DFT results

PET-OMAD-S (machine-learned potential) gives Na3AuCo4O8 (space group Imm2) (remark: doubtful: the cell and its end members may not have kept one structure) an energy of mixing from AuCoO2 and NaCoO2 in the P63/mmc structure of 43.74 meV/atom.